First-principles data

reaction Ir(MeCp)(cod)* + O* → Ir(cyclo[C(CH2)CHCHCHCH])(cod)* + OH* on Ir(100), cod: 1,5-cyclooctadiene
functional: rev-vdW-DF2
C-H separation at the saddle point for the dissociating bond: 1.21 Å
d(H–O) at the transition state for the incipient bond: 1.41 Å
TS imaginary mode frequency with a frozen slab (absolute value): 308 cm⁻¹
net QTAIM charge on the adsorbate in the transition state: -0.46 e
ΔE_ZPE‡ for the forward reaction: -0.08 eV